Simulation summary

At the r2SCAN+rVV10 level, the tetragonal (P42/nmc) phase of ZrO₂ doped with La on 12.5% of cation sites, with 3.12% of the O sites vacant for charge compensation (epitaxial constraint: polar phase (111), biaxial strain -2%, orientation of lowest energy for this phase, 1 SQS, Zr₂₈La₄O₆₂) (remark: the tetragonal cell is distorted, and is tetragonal only on average) shows an average Bader charge per La atom of 2.14 e, an average Bader charge per Zr atom of 2.69 e and an average Bader charge per O atom of -1.35 e.

At the r2SCAN on r2SCAN+rVV10 geometries level, a C atom (in a molecule with no bond to the surface; bonded to 3 H and C; C-C 1.52 Å) of intact adsorbed (2,4-dimethylpentadienyl)(ethylcyclopentadienyl)ruthenium on amorphous SiO₂ with 4.1 OH groups/nm² (at a coverage of 0.69/nm²) (remark: one small patch, and a learned potential made the glass; the surface is metastable, as it has a lower form) shows a Q_Bader of C (ground state) of -0.01 e, a final-state Bader charge of C, including the core-hole charge of -1.10 e and a screening electrons gained by the adsorbate with the core hole (Bader count, which overstates charge transfer) of 0.04.

At the r2SCAN+rVV10 level, the reaction H(g) → H(surface) on H/NiAl(110) with 1.1 H atoms nm⁻² adsorbed on the originally clean surface (0.92 nm^2 surface supercell) (remark: this method missed its lab check) shows a mean energy change of the reaction on going from zero to this coverage of -2.77 eV.

According to harmonic transition-state theory on r2SCAN+rVV10//rev-vdW-DF2, splitting of chemisorbed CH₂CHC into adsorbed CHCHC and a hydrogen adatom on Al-terminated θ-CuAl₂(001) (remark: the same calculation in rev-vdW-DF2 missed its lab check on barriers) has a log10 kf(200 °C) in s⁻¹ of -0.7, a log10 kf(300 °C) in s⁻¹ of 1.7, a log10 kf(400 °C) in s⁻¹ of 3.4 and a log₁₀(k_−1/s⁻¹), reverse step, per site with θ = 1 for each reacting adsorbate, T = 300 °C of 6.7.

At the DFT-HSE06 level, substitutional P on the O site (P_{O}) in monoclinic ZnGaInO₄ [P2/m, monoclinic] (Ga and Zn ordered in rows, charge 0, spin 1/2, on the O site with 2 Ga and 2 Zn at a mean 2.03 Å, about Cs symmetry, nucleus: O with 1 Ga at 1.84 Å and 2 Zn at 1.95 to 1.98 Å, 2.87 Å from the atom with the most spin, mean of 2 alike) (remark: this charge is never the stable one) shows an atomic p spin population ρp (PAW sphere) of 0.061 electrons.

According to r2SCAN on r2SCAN+rVV10 geometries, a Zr atom (bonded to 4 Cl, and to F and O of the surface) of intact adsorbed ZrCl4 on a-Al₂O₃ with F coverage of 7.2 nm⁻² (at a coverage of 0.90/nm²) (remark: one small patch, and a learned potential made the glass; the surface is metastable, as it has a lower form; a bond of the surface opens) has a Q_Bader of Zr (ground state) of 2.46 e, a final-state Bader charge of Zr, including the core-hole charge of 2.41 e and a screening electrons gained by the adsorbate with the core hole (Bader count, which overstates charge transfer) of 0.21.

According to rev-vdW-DF2//r2SCAN+rVV10, AlMe2Cl adsorbed on bare amorphous HfO2 (coverage 0.84 per nm², intact) (remark: not checked against measurements; one small patch, and a learned potential made the glass) has an adsorption energy referenced to ½ [Me2AlCl]2 of -2.25 eV.

According to ωB97X-D3(BJ), gaseous YFCl2⁻ (doublet, anion of: dichlorofluoroyttrium) has a harmonic frequency 1 of 6 (lowest to highest) of 70 cm⁻¹, a harmonic frequency 2 of 6 (lowest to highest) of 94 cm⁻¹, a harmonic frequency 3 of 6 (lowest to highest) of 112 cm⁻¹, a harmonic frequency 4 of 6 (lowest to highest) of 302 cm⁻¹, a harmonic frequency 5 of 6 (lowest to highest) of 322 cm⁻¹ and a harmonic frequency 6 of 6 (lowest to highest) of 534 cm⁻¹.

According to ωB97M-V//ωB97X-D3(BJ), the gas-phase dissociation SiH2Et⁺ → SiH2⁺ + C2H5 (remark: not checked against measurements) has a dissociation energy at 0 K of 4.60 eV.

At the a collision-limit estimate on PBE0-D3(BJ) level, the gas-phase reaction La(OiPr)3 → La(OiPr)2 + OiPr (remark: not checked against measurements) shows a maximum possible log10 k∞ at 200 °C, k∞ in s⁻¹ of -28.8, a maximum possible log10 k∞ at 300 °C, k∞ in s⁻¹ of -20.3 and a maximum possible log10 k∞ at 400 °C, k∞ in s⁻¹ of -14.4.

According to r2SCAN+rVV10, Hf(NMe2)4 adsorbed on bare Si0.5Ge0.5(100), with buckled dimers (p(2×2)) (associative (non-dissociative) adsorption at 0.82 nm⁻²) (remark: one random arrangement of the alloy; a bond of the surface opens) has a length of the shortest adsorbate-to-surface Hf-Ge bond of 2.98 Å, a length of the shortest adsorbate-to-surface N-Si bond of 1.85 Å, a largest adsorption-induced change in Hf-N bond length of 0.327 Å, a largest adsorption-induced change in C-N bond length of 0.037 Å and a largest adsorption-induced change in C-H bond length of -0.012 Å.

According to B3LYP-D4/C-PCM, the fourth intermediate in the aqueous cleavage of the Si-N bond of Si(NHSiH3)2F-NHSiH3 (a cluster model of silicon nitride) by HF with HCl (3 further explicit waters, etchant at 1 mol/L, its parts already together, associative path; at this point: adduct) has an internuclear distance of the scissile Si–N bond to the leaving group of 1.979 Å, an internuclear separation R(Si–O) of the new bond of 1.764 Å and an angle θ between the newly formed bond and the bond to the leaving group (LG) of 90 °.

According to PBE0-D3(BJ)//ωB97X-D3(BJ), the gas-phase dissociative electron attachment e⁻ + CuCp(OH) → Cu(OH) + Cp⁻ (remark: not checked against measurements; the double hybrid and the other functionals disagree) has a 0 K thermochemical threshold energy of 0.46 eV.

At the rev-vdW-DF2//r2SCAN+rVV10 level, the reaction SiH3(g) + H* → SiH4(g) (abstraction by a radical) at a surface Ge atom on H-covered Ge(111) (1.25 nm² cell) (remark: not checked against measurements) shows an E(separated products) − E(separated reactants) of -0.95 eV.

According to rev-vdW-DF2, the elementary step CH₃* → CH₂* + H* on the Si-terminated (011) surface of IrSi (axes b < a < c) (remark: not checked against measurements) has a ΔrE for separately adsorbed species of 0.60 eV.

According to ωB97M-V//ωB97X-D3(BJ), the gas-phase dissociation RuCpH(CO)2⁻ → RuH(CO)2⁻ + Cp (remark: not checked against measurements; the ion is at best metastable; a dipole-bound anion wouldn't show in this basis) has a dissociation energy at 0 K of 2.92 eV.

According to BEEF-vdW on rescaled rev-vdW-DF2 geometries, Br in place of one Si atom 5.1 Å below the Si-terminated PtSi(011) surface (axes b < a < c) (remark: the same calculation in rev-vdW-DF2 missed its lab check on pure metals) has a formation energy of substitutional Br on the Si site relative to HBr(g) − 1/2 H₂(g) and Si(s) of 3.19 eV.

According to PBEsol on r2SCAN geometries, dissolved Ru in Hf [P63/mmc] (remark: the same calculation in r2SCAN missed its lab check; this route is in doubt) has an equilibrium activation energy for diffusion by the interstitial mechanism, relative to its most stable site of 1.76 eV.

At the RPBE//r2SCAN+rVV10 level, the reaction SiH3CH3(g) → SiH2CH3* + H* (dissociative adsorption) at the two atoms of one dimer (bare Si and bare Si) on clean Si(001)-(2×1) with a subsurface Ga atom under the reaction site (periodic surface cell, 2.36 nm²) (remark: r2SCAN+rVV10 missed its lab check on barriers) shows an activation barrier relative to the adsorbed state of 0.24 eV, a transition-state energy relative to the separated reactants of 0.33 eV, a reverse activation barrier Ea(rev) of 1.95 eV and an overall reaction barrier, maximum energy rise from any state to a subsequent state of 0.33 eV.

According to r2SCAN+rVV10, a short-circuited SrRuO₃/PbTiO₃/SrRuO₃ (001) capacitor with a tetragonal P4mm film and SrO-terminated electrodes (17 cation layers, TiO₂-terminated, -3% biaxial strain, cubic perovskite SrRuO₃ strained to match the film, abrupt interfaces, single domain) (remark: this method missed its lab check; sensitive to spin; carriers spilled into the film in r2SCAN+rVV10, so barriers and fields reflect a pinned band edge, not the interface; includes any change in the interface's bonding) has a change in electron Schottky barrier height on polarization reversal (P away from minus toward the electrode) of 2.83 eV, an n-type SBH difference between polarization states (away from minus toward the electrode, scaled to large film thickness) of 3.76 eV and an effective screening length λ of 0.141 Å.

According to HSE06 on r2SCAN geometries, an O atom (neighbours Ga at 1.82 Å (which has 3 O), Ga at 1.88 Å (5 O), Zn at 2.22 Å (5 O); 3.01 Å from the defect) at an O vacancy (charge +1; the missing O was bonded to 1 In and 2 Ga; nearest metals Ga at 1.8 Å, Ga at 1.9 Å, In at 2.7 Å, Zn at 3.4 Å and In at 3.5 Å) in amorphous In-Ga-Zn-O (In:Ga:Zn = 1:3:2) (remark: a learned potential made the glass; this form is never the stable one in HSE06) has a spin-up minus spin-down s-electron count in the atomic PAW sphere of 0.007 electrons and a p-electron spin moment of the atom within its PAW sphere of 0.058 electrons.

According to DFT-HSE06, isolated Y adatom on an unsupported InSe monolayer (remark: the same atoms are lower as another defect; not checked against measurements) has a formation energy in the 0 charge state from hcp Y of 0.77 eV.

According to DFT-r2SCAN, a Ga atom (bonded to 4 O; 3.59 Å from the defect) at interstitial H (charge -1; as a hydroxyl; nearest metals Zn at 2.4 Å, Ga at 2.5 Å, In at 2.5 Å, In at 3.0 Å and Ga at 3.2 Å) in amorphous In-Ga-Zn-O (In:Ga:Zn = 2:2:1) (remark: such values missed their lab check; a learned potential made the glass; it may ionize in a larger cell; metals trap two of the electrons, and in HSE06 such forms are almost never as stable as charge +1) has a quadrupole interaction constant C_Q of the ⁷¹Ga nucleus of 11.0 MHz and a quadrupolar asymmetry of 0.28.

According to transition-state theory on r2SCAN+rVV10, the etch step *ReO + *O → ReO2(g) (the Re is an adatom, and takes O from the terrace) on Re(0001) with a terrace O coverage of 8.6 nm⁻² (1.05 nm^2 surface supercell) (remark: not checked against measurements; the products lie above the transition state) has a log10(k [s⁻¹]) of the activated step at 25 °C of -4.4, a log10(k [s⁻¹]) of the activated step at 250 °C of 2.9 and a log10(k [s⁻¹]) of the activated step at 600 °C of 6.8.